| compound | space group | theory | result |
|---|---|---|---|
| Ti2Mo | I4/mmm, tetragonal | r2SCAN meta-GGA | imaginary part of the dielectric constant due to interband transitions at 0.5 eV 74; imaginary part of the dielectric constant due to interband transitions at 0.75 eV 57; imaginary part of the dielectric constant due to interband transitions at 1 eV 38; imaginary part of the dielectric constant due to interband transitions at 1.25 eV 27; imaginary part of the dielectric constant due to interband transitions at 1.5 eV 28; imaginary part of the dielectric constant due to interband transitions at 2 eV 26 |
| Y2Au4InAl3 | P-4m2, tetragonal | r2SCAN meta-GGA | imaginary part of the dielectric constant due to interband transitions at 3 eV 10; imaginary part of the dielectric constant due to interband transitions at 5 eV 6.5 |
| MgNb2Ru5B2 | P4/mbm, tetragonal | r2SCAN meta-GGA | imaginary part of the dielectric constant due to interband transitions at 0.5 eV 50; imaginary part of the dielectric constant due to interband transitions at 0.75 eV 30; imaginary part of the dielectric constant due to interband transitions at 1 eV 27; imaginary part of the dielectric constant due to interband transitions at 1.25 eV 24; imaginary part of the dielectric constant due to interband transitions at 1.5 eV 22; imaginary part of the dielectric constant due to interband transitions at 2 eV 31 |
| YMgAg | Pnma, orthorhombic | r2SCAN meta-GGA | imaginary part of the dielectric constant due to interband transitions at 0.5 eV 76; imaginary part of the dielectric constant due to interband transitions at 0.75 eV 62; imaginary part of the dielectric constant due to interband transitions at 1 eV 54; imaginary part of the dielectric constant due to interband transitions at 1.25 eV 41; imaginary part of the dielectric constant due to interband transitions at 1.5 eV 22; imaginary part of the dielectric constant due to interband transitions at 2 eV 11 |
| Er5Au2Bi | I4/mcm | r2SCAN meta-GGA | imaginary part of the dielectric constant due to interband transitions at 0.5 eV 49; imaginary part of the dielectric constant due to interband transitions at 0.75 eV 39; imaginary part of the dielectric constant due to interband transitions at 1 eV 38; imaginary part of the dielectric constant due to interband transitions at 1.25 eV 29; imaginary part of the dielectric constant due to interband transitions at 1.5 eV 20; imaginary part of the dielectric constant due to interband transitions at 2 eV 13 |
| YNi3Al2 | P6/mmm, hexagonal | r2SCAN meta-GGA | imaginary part of the dielectric constant due to interband transitions at 0.5 eV 82; imaginary part of the dielectric constant due to interband transitions at 0.75 eV 56; imaginary part of the dielectric constant due to interband transitions at 1 eV 27; imaginary part of the dielectric constant due to interband transitions at 1.25 eV 25; imaginary part of the dielectric constant due to interband transitions at 1.5 eV 24; imaginary part of the dielectric constant due to interband transitions at 2 eV 17 |
| Sr2Pt3GaSn4 | P-4m2, tetragonal | r2SCAN meta-GGA | imaginary part of the dielectric constant due to interband transitions at 3 eV 7.6; imaginary part of the dielectric constant due to interband transitions at 5 eV 6.6 |
| VMoIrSi | F-43m, cubic | r2SCAN meta-GGA | imaginary part of the dielectric constant due to interband transitions at 3 eV 35; imaginary part of the dielectric constant due to interband transitions at 5 eV 12 |
| Fe2NiRh | I4/mmm, tetragonal | r2SCAN meta-GGA | imaginary part of the dielectric constant due to interband transitions at 0.5 eV 18; imaginary part of the dielectric constant due to interband transitions at 0.75 eV 12; imaginary part of the dielectric constant due to interband transitions at 1 eV 20; imaginary part of the dielectric constant due to interband transitions at 1.25 eV 28; imaginary part of the dielectric constant due to interband transitions at 1.5 eV 30; imaginary part of the dielectric constant due to interband transitions at 2 eV 26 |
| Ti4SnPN2 | P-6m2, hexagonal | r2SCAN meta-GGA | imaginary part of the dielectric constant due to interband transitions at 3 eV 14; imaginary part of the dielectric constant due to interband transitions at 5 eV 8.9 |
| Y4PdAg2Al | R-3m, rhombohedral | r2SCAN meta-GGA | imaginary part of the dielectric constant due to interband transitions at 0.5 eV 64; imaginary part of the dielectric constant due to interband transitions at 0.75 eV 45; imaginary part of the dielectric constant due to interband transitions at 1 eV 29; imaginary part of the dielectric constant due to interband transitions at 1.25 eV 18; imaginary part of the dielectric constant due to interband transitions at 1.5 eV 12; imaginary part of the dielectric constant due to interband transitions at 2 eV 9.8 |
| HoMn2 | Fd-3m | r2SCAN meta-GGA | imaginary part of the dielectric constant due to interband transitions at 0.5 eV 41; imaginary part of the dielectric constant due to interband transitions at 0.75 eV 39; imaginary part of the dielectric constant due to interband transitions at 1 eV 35; imaginary part of the dielectric constant due to interband transitions at 1.25 eV 33; imaginary part of the dielectric constant due to interband transitions at 1.5 eV 31; imaginary part of the dielectric constant due to interband transitions at 2 eV 15 |
| MgPt5As | P4/mmm, tetragonal | r2SCAN meta-GGA | imaginary part of the dielectric constant due to interband transitions at 3 eV 14; imaginary part of the dielectric constant due to interband transitions at 5 eV 6.5 |
| NiAu2Sn2 | I4_1/amd, tetragonal | r2SCAN meta-GGA | imaginary part of the dielectric constant due to interband transitions at 0.5 eV 92; imaginary part of the dielectric constant due to interband transitions at 0.75 eV 62; imaginary part of the dielectric constant due to interband transitions at 1 eV 42; imaginary part of the dielectric constant due to interband transitions at 1.25 eV 28; imaginary part of the dielectric constant due to interband transitions at 1.5 eV 24; imaginary part of the dielectric constant due to interband transitions at 2 eV 16 |
| Ba2InO | Cmcm, orthorhombic | r²SCAN+rVV10 | imaginary part of the dielectric constant due to interband transitions at 3 eV 4.6; imaginary part of the dielectric constant due to interband transitions at 5 eV 5.6 |
| CaPdCu2Ga4 | R-3m, rhombohedral | r2SCAN meta-GGA | imaginary part of the dielectric constant due to interband transitions at 0.5 eV 48; imaginary part of the dielectric constant due to interband transitions at 0.75 eV 28; imaginary part of the dielectric constant due to interband transitions at 1 eV 24; imaginary part of the dielectric constant due to interband transitions at 1.25 eV 27; imaginary part of the dielectric constant due to interband transitions at 1.5 eV 18; imaginary part of the dielectric constant due to interband transitions at 2 eV 12 |
| YbFe2Si2 | I4/mmm | r2SCAN meta-GGA | imaginary part of the dielectric constant due to interband transitions at 3 eV 10; imaginary part of the dielectric constant due to interband transitions at 5 eV 7.5 |
| MgRh6SiP3 | P-6m2, hexagonal | r2SCAN meta-GGA | imaginary part of the dielectric constant due to interband transitions at 0.5 eV 48; imaginary part of the dielectric constant due to interband transitions at 0.75 eV 39; imaginary part of the dielectric constant due to interband transitions at 1 eV 30; imaginary part of the dielectric constant due to interband transitions at 1.25 eV 25; imaginary part of the dielectric constant due to interband transitions at 1.5 eV 19; imaginary part of the dielectric constant due to interband transitions at 2 eV 19 |
| NiRhAuSn | F-43m, cubic | r2SCAN meta-GGA | imaginary part of the dielectric constant due to interband transitions at 3 eV 9.7; imaginary part of the dielectric constant due to interband transitions at 5 eV 9.0 |
| Ni9PdAl2 | P4/mmm, tetragonal | r2SCAN meta-GGA | imaginary part of the dielectric constant due to interband transitions at 3 eV 9.2; imaginary part of the dielectric constant due to interband transitions at 5 eV 6.6 |
| WCrB | Pnma | r2SCAN meta-GGA | imaginary part of the dielectric constant due to interband transitions at 3 eV 18; imaginary part of the dielectric constant due to interband transitions at 5 eV 14 |
| SrAg2GaS4 | I-42m, tetragonal | r2SCAN meta-GGA | imaginary part of the dielectric constant due to interband transitions at 3 eV 2.0; imaginary part of the dielectric constant due to interband transitions at 5 eV 5.4 |
| HfNb2Al2 | P4/mbm, tetragonal | r2SCAN meta-GGA | imaginary part of the dielectric constant due to interband transitions at 0.5 eV 23; imaginary part of the dielectric constant due to interband transitions at 0.75 eV 22; imaginary part of the dielectric constant due to interband transitions at 1 eV 22; imaginary part of the dielectric constant due to interband transitions at 1.25 eV 19; imaginary part of the dielectric constant due to interband transitions at 1.5 eV 17; imaginary part of the dielectric constant due to interband transitions at 2 eV 16 |
| Ba5Ga3Al2Sn | P-6m2, hexagonal | r2SCAN meta-GGA | imaginary part of the dielectric constant due to interband transitions at 0.5 eV 12; imaginary part of the dielectric constant due to interband transitions at 0.75 eV 14; imaginary part of the dielectric constant due to interband transitions at 1 eV 19; imaginary part of the dielectric constant due to interband transitions at 1.25 eV 26; imaginary part of the dielectric constant due to interband transitions at 1.5 eV 25; imaginary part of the dielectric constant due to interband transitions at 2 eV 19 |